Calculated properties

We ran PBEsol on a (010) slab of Sr2HfZrN4 (space group C2/m) (8.3 Å thin film) and found that its average nearest-neighbour interatomic distance is 2.237 Å, its z_max − z_min of the slab's atomic positions is 7.235 Å and its shortest interatomic contact is 2.048 Å.
When a sheet of PbGeS2 is calculated with LDA, the average nearest-neighbour interatomic distance is 2.486 Å, the thickness d from the bottommost to the topmost atom is 3.193 Å, the unit-cell parameter a is 5.579 Å, the cell parameter along the b axis is 5.592 Å, the mean separation ⟨d⟩ between lead and its 5 closest neighbors is 2.801 Å and the mean separation ⟨d⟩ between germanium and its 5 closest neighbors is 2.695 Å.